DFT results

DFT-r2SCAN predicts that Ti2Co2Pt (P4/mbm) has a largest sphere-integrated spin magnetic moment of 1.07 μ_B, a mean spin-splitting energy over the uppermost 1 eV of the occupied bands of 0.050 eV, an average spin splitting within 1 eV above the conduction band minimum of 0.066 eV, a maximum current spin polarization of 51 % and a relative energy of the lowest-lying non-altermagnetic spin structure (lowest altermagnet taken as zero) of 8.2 meV per magnetic atom.
DFT-r2SCAN predicts that cubic CuCo4GaSe8 (F-43m) has an E_f of -0.41 eV per atom.
r2SCAN+rVV10 predicts that monoclinic C12H8CuN2O4 (C2/c) has a C 2p orbital occupancy per atom of 2.6, a centroid of the occupied C 2p PDOS (E_VBM = 0) of -5.53 eV, an O 2p orbital occupancy per atom of 4.7 and a centroid of the occupied O 2p PDOS (E_VBM = 0) of -3.48 eV.
r2SCAN+rVV10 gives C9H6Cd2Cl3N7 (P21) an average QTAIM atomic volume of Cd of 15.7 Å³, an average QTAIM atomic volume of C of 10.0 Å³, an average QTAIM atomic volume of N of 13.0 Å³, an average QTAIM atomic volume of H of 6.3 Å³ and an average QTAIM atomic volume of Cl of 30.4 Å³.
DFT-r2SCAN gives tetragonal NiCu2Zn5 (I4/mmm) an atomic volume of 12.5 Å³/atom.
DFT-r2SCAN gives ZrTa3C4 (I4/mmm) a width of the hyperbolic region of 0.00 eV and an interband ε_2 averaged over 800–2500 nm of 13.
r2SCAN+rVV10 gives TlHg2AlCl4 (P1) an energy spacing of the two uppermost valence bands of 2.15 eV.
DFT-r2SCAN predicts that FeSbSe (P21/c) has an effective mass of holes in the b direction of 1.5 m_e, a hole effective mass at 7° from the normal to the ab plane of 1.6 m_e and a m_h* (7° from a) of 2.4 m_e.
DFT-r2SCAN predicts that cubic Y2GaAl (Fm-3m) has a lightness (L*) of 83, an a* coordinate in CIELAB color space of 1, a CIELAB b* of -2 and a chroma C* of 2.
DFT-r2SCAN gives tetragonal ScMn2Ge2 (I4/mmm) a net spin moment of 0.00 μ_B/atom.
DFT-r2SCAN gives tetragonal LiPaPN (P4/nmm) a density-of-states mass of conduction electrons of 1.2 m_e, a N_c at room temperature of 3.4e+19 per cm³, an energy separation between the two lowest conduction bands of 0.21 eV, an effective mass of a hole (m*_h) of 0.33 m_e, a m*_DOS,h of 0.62 m_e and an effective DOS N_v (T = 300 K) of 1.2e+19 per cm³.
DFT-r2SCAN predicts that Mg3MnCo2 (Fd-3m) has an E_f of 0.03 eV per atom.